Within r2SCAN+rVV10, a substrate-free HfO₂ film 5 cation layers thick, cut parallel to the (111) plane of the cubic Fm-3m crystal (2 O replaced by NH on each surface per 44 Å² cell) (remark: not checked against measurements; the film left that phase as it relaxed, and what it became depends on the search; sensitive to the arrangement of H; the k-mesh can miss a band edge) is found to have an ionisation potential averaged over the two faces of 5.58 eV, an average electron affinity (EA) of the top and bottom surfaces of 1.54 eV and a theoretical VBM–CBM gap (counting any surface states) of 4.04 eV.

the gas-phase insertion MoCp2Cl2 + SiF2 → Mo(SiClF2)Cp2Cl was studied in ωB97X-D3(BJ) (remark: spin-contaminated), where its activation entropy at 298 K and 1 bar relative to the separated reactants on the singlet surface equals -188.6 J/(mol K) and its ΔZPE‡ (singlet, relative to separated reactants) equals 1.8 kJ/mol.

Within r2SCAN+rVV10//rev-vdW-DF2, the reaction CH2C(CH)CH2* → CH2CCH* + CH2* on Hf/N-terminated HfN(100) (remark: the same calculation in rev-vdW-DF2 missed its lab check) is found to have an Ea from the adsorbed reactant of 1.72 eV.

Si on Ga's site next to a vacancy of As in zinc-blende GaAs (space group F-43m) (charge 0, Cs symmetry, local vibrational mode: the 3rd highest of 3) was studied in PBEsol at r2SCAN's lattice (remark: may lie within the host's longitudinal optical band), where its harmonic vibrational frequency (64-site supercell, single k-point) equals 282 cm-1.

O-deficient site (V_O) with added N close to the a-HfO₂/a-InGaZn₄O₇ interface (1.0 Å into the a-HfO₂ from interface 1) was studied in HISS (remark: one site in one model; shallow levels aren't counted; includes a wider rearrangement of the stack; a more oxidized form may be more stable), where its stable defect charge at EF − EV = 0, with EV that of a-InGaZn₄O₇ equals 5 e.

One impact of a neutral 5 eV F atom on bare W(110) (incident along the normal, on a line that passes 0.87 Å from W at the top and 0.84 Å from W 2.1 Å below the top, slab at 0 K, at the moment of the greatest force on the projectile) was studied in r2SCAN+rVV10 on r2SCAN geometries (remark: not checked against measurements; one trajectory, not a mean), where its potential energy U, with U = 0 for the slab at rest and the projectile infinitely far away equals 2.32 eV.

MgZnO2 (Pmc21) with Ta on 6.25% of the Mg sites (1.3×10²¹ cm⁻³) (ordered alloy, periodic array of neutral dopants, at the undoped r2SCAN lattice, site symmetry 1, no spin-orbit coupling) was studied in LAK on r2SCAN geometries (remark: not checked against measurements), where its theoretical bandgap of the undoped material equals 2.852 eV.

Within PBEsol ΔSCF on r2SCAN+rVV10 geometries, a Si atom (bonded to 4 F, and to 2 O of the surface) of intact adsorbed SiF4 on hydroxyl-covered monoclinic ZrO₂(1̄11) with a bridging OH density of 4.5 × 10¹⁴ cm⁻² (at a coverage of 0.75/nm²) (remark: not checked against measurements; a bond of the surface opens) is found to have a ΔEB(Si 2p3/2) relative to Si bound to 4 F in SiF₄(g) of -3.94 eV.

Within r2SCAN meta-GGA, an O atom (bonded to 3 In and 1 Zn; 3.45 Å from the defect) at two interstitial H from a split H2 (charge 0; as one H on metal and a hydroxyl; the metals nearest to either H are In at 1.8 Å, In at 2.6 Å, In at 2.6 Å, In at 2.6 Å and In at 2.7 Å) in amorphous multicomponent oxide with In, Ga and Zn cations in a mole ratio of 4:1:1 (remark: not checked against measurements; a learned potential made the glass; with the core hole its sign may differ) is found to have an O 1s XPS binding energy shift (initial-state approximation) referenced to the mean of all O sites in the defect-free film of 0.20 eV and an initial-state contribution to the O 1s binding energy shift, referenced to the same atom with no defect present of -0.23 eV.

Within ωB97M-V/C-PCM//B3LYP-D4 with no outer waters and a literature proton hydration energy, the dissociation of aqueous [La(C₃H₃O₄)(H₂O)₈]²⁺ into [La(C₃H₂O₄)(H₂O)₈]⁺ and H⁺ (ligand, in any protonation state: malonate) (remark: the same calculation in ωB97M-V/SMD missed its lab check) is found to have a dissociation constant (pKa, 25 °C) of 3.0.

Within HSE06 hybrid DFT, migration of the Cu interstitial in sinoite (disilicon dinitride oxide) (path: the lowest for long-range travel along one line, charge 0) (remark: the supercell may bias an open shell's anisotropy; not checked against measurements) is found to have a minimum eigenvalue of ΔPij = Pij(saddle) − ⟨Pij(ground state)⟩, averaged over orientations, P being the elastic dipole tensor (positive for expansion) of -2.0 eV, an intermediate principal value of the saddle-point elastic dipole tensor relative to the orientation-averaged ground state (positive = expansive) of 1.4 eV and a maximum eigenvalue of the elastic dipole difference P_saddle − ⟨Pgs⟩, with ⟨ ⟩ the average over orientations (positive = expansive) of 3.1 eV.

the first reaction intermediate formed when the H₂F₃⁻ ion cleaves the Si-O bond of Si(OSiH₃)(OH)F-OSiH₃ (a model cluster for SiO₂) in aqueous solution (3 further explicit waters, etchant at 1 mol/L, associative path; at this point: adduct) was studied in ωB97M-V/SMD//B3LYP-D4, where its Si(central)–O(leaving) Wiberg index equals 0.65, its IAO charge on the central Si atom equals 1.94 e and its leaving O atom charge (IAO) equals -1.00 e.

an O vacancy near the interface of amorphous HfO₂ on single-layer WS₂ (depth 1.6 Å in a-HfO₂ from interface 2, 3-fold Hf-coordinated site, EF = EV(1L-WS₂), O₂ molecule as reference) was studied in HSE06+D3(BJ) (remark: one site in one model; the defect moves or rebonds away from this site; not converged with the cell's size; a lower structure may be missing; not checked against measurements), where its defect formation energy in charge state +2 equals -0.44 eV.

Within harmonic transition-state theory on optB88-vdW//rev-vdW-DF2, (CH₃)₂NNH₂* → CH₃N(CH₂)NH₂* + H* on Rh(111) precovered with 9.9 F/nm² (A = 1.01 nm²) (remark: the same calculation in rev-vdW-DF2 missed its lab check on clean surfaces' barriers; may be too fast, as any rise to the separated fragments isn't counted) is found to have a log10 k_fwd (s⁻¹) at 200 °C of 9.0, a log10 k_fwd (s⁻¹) at 300 °C of 9.6 and a log10 k_fwd (s⁻¹) at 400 °C of 10.0.

a shorted FeCAP made of (001)-oriented Pca21 HfO₂ and (111)-oriented, titanium-terminated TiN electrodes (8 cation planes thick, rock-salt TiN strained to fit the film, abrupt single-domain model, polarization counted from cubic fluorite, with 1/2 O added for each outermost cation at its top interface) was studied in LDA on r2SCAN+rVV10 geometries (remark: not checked against measurements), where its difference in average electron barrier height of the two interfaces (polarization up minus down) equals -0.15 eV and its Eup − E_down per unit area equals -0.06 J/m^2.

An ordered monolayer of the phosphonic acid C6H6F9O3P (R-PO(OH)2 → RPO3H* + H*, R = 1H,1H,2H,2H-perfluorohexyl, H* on a surface anion) on bare anatase TiO2(101) (2.07 molecules per nm², 2 per cell) was studied in rev-vdW-DF2 (remark: this kind of calculation missed its lab check; such tilts were far too large), where its average tilt of the tails away from the perpendicular to the surface equals 69.5 °.